Calculated properties

Crystal  Space group  Case  Theory  Result  measured
Cu2AuBeZn  I4mm  (110) surface, slab: large  DFT-r2SCAN  DFT-r2SCAN adsorption energy of atomic carbon 2.52 eV  -
Mg4Zn2As2Te3  No. 119  -  r2SCAN+rVV10  calculated band gap 0.6 eV  -
Li2ZnSnS4  No. 31  -  r2SCAN+rVV10  average volume per atom 21 Å3/atom  -
RbZr2NiIr3PdAl2As2  No. 156  -  DFT-r2SCAN  net spin moment 0.0 μB per atom  -
Li6InN3  Cc  -  DFT-r2SCAN  average volume per atom 10 Å3/atom  -
Ac2SbP  No. 194  (11-28) facet  r2SCAN+rVV10  surface energy 0.9 J m-2  -
ScZrBi2  P-6m2  -  r2SCAN+rVV10  volumetric mass density 8.58 g cm⁻³; energy relative to competing phases 50 meV atom⁻¹; cohesive energy of the solid 4.46 eV per atom; density of states at the Fermi level 0.47 per eV per atom  -
TlLaO2  R-3m  -  DFT-r2SCAN  G 32 GPa; Young's modulus 85 GPa  -
HgBe3Te4  No. 215  -  G0W0 from r2SCAN (with r2SCAN's spin-orbit coupling added)  calculated E_g,dir − E_g (G0W0+SOC) 0.00 eV  -
GaV5F24  No. 2  (001) facet  r2SCAN+rVV10  IE (semilocal DFT) 8.49 eV; CBM depth below vacuum (semi-local functional) 8.32 eV  -
TiMoGa6  No. 63  -  DFT-r2SCAN  bulk modulus B_0 119 GPa  -
Co21Ge2C6  Fm-3m  -  DFT-PBEsol  volumetric mass density 9.13 g cm⁻³; energy relative to competing phases 12 meV atom⁻¹; density of states at the Fermi level 0.62 per eV per atom  -
K2Ti2O5  Pbam  -  DFT-r2SCAN  net spin moment 0.0 μB per atom  -
A15 Ta  -  -  r2SCAN+rVV10  volumetric mass density 16.38 g cm⁻³; cohesive energy of the solid 8.32 eV per atom; density of states at the Fermi level 0.489 per eV per atom  Ta (Im-3m): density 16600 kg/m³, or 16.6 g/cm³ (at STP), cohesive energy 8.02 eV per atom (sublimation energy)
Ac3S4  No. 220  -  DFT-r2SCAN  volumetric mass density 7.25 g cm⁻³; energy relative to competing phases 34 meV atom⁻¹; cohesive energy of the solid 5.63 eV per atom; density of states at the Fermi level 0.92 per eV per atom  -
Mg5InGa6Al3Te20  No. 5  -  the study of doping limits (r2SCAN, against HSE06's band edges)  E_CBM − E_pin for n-type doping 0.64 eV; Fermi-level limit for hole doping, measured upward from the top of the valence band 0.85 eV; min(n-type doping limit below CBM, p-type doping limit above VBM) 0.64 eV  -
LaPr2BiO4I4  No. 99  -  DFT-r2SCAN  volumetric mass density 6.19 g cm⁻³; energy relative to competing phases 1 meV atom⁻¹  -
CsRh4Ge2As  No. 129  -  DFT-PBEsol  volumetric mass density 7.79 g cm⁻³; energy relative to competing phases 75 meV atom⁻¹; density of states at the Fermi level 0.37 per eV per atom  -
Ta3C2  No. 148  dilute-limit Cu incorporation  DFT-r2SCAN  enthalpy of dissolution per Cu atom 2.47 eV; solution energy of Cu at the solubility limit 2.47 eV; Cu impurity relaxation volume Ω_rel -1.4 Å3; change in heat of solution ΔH_sol on going from the elemental reference to saturation 0.00 eV  -
SiS  No. 63  -  r2SCAN+rVV10  average volume per atom 22 Å3/atom  -
Na2Ni7O14  R-3  -  r2SCAN+U  calculated minimum vertical gap between the valence and conduction bands 0.66 eV  -
Lu5GaTe4  No. 12  -  r2SCAN+rVV10  average volume per atom 27 Å3/atom  -
La4Mo3O12  No. 2  -  r2SCAN+U  maximum local magnetic moment 1.06 Bohr magnetons; magnetization 0.00 T; energy change from FM to the most stable non-FM ordering -28 meV per magnetic atom  -
K4W3Mo3O20  No. 4  -  r2SCAN+U+rVV10  volumetric mass density 5.02 g cm⁻³; energy relative to competing phases 24 meV atom⁻¹  -
Ti3Ag2Al4  I4/mmm  -  DFT-r2SCAN  net spin moment 0.0 μB per atom  -
NdAgO2  No. 166  -  DFT-r2SCAN  G 25 GPa; Young's modulus 70 GPa  -
Rb2Ga7Te  No. 64  -  r2SCAN+rVV10  formation enthalpy -0.3 eV per atom  -
Sr13Nb4O23  C2  -  DFT-r2SCAN  G 46 GPa; Young's modulus 118 GPa  -
Co2V2O7  No. 2  -  DFT-r2SCAN  G 39 GPa; Young's modulus 101 GPa  -
TiV2O7  C2  (101) surface  DFT-r2SCAN  surface energy 0.8 J m-2  -
Lu2Sc2Si2C  I4/mmm  -  DFT-r2SCAN  average volume per atom 20 Å3/atom  -
PbHf2O5  No. 2  -  DFT-r2SCAN  area-weighted mean surface energy from the Wulff construction 0.70 J m-2; fraction of the Wulff shape covered by the predominant {hkl} family 37 %; flatness of the Wulff construction 1.43; Wulff shape elongation 1.25; equilibrium crystal shape (ECS) sphericity Ψ 0.86; nanoparticle formation energy (size 5 nm) -2.979 eV per atom  -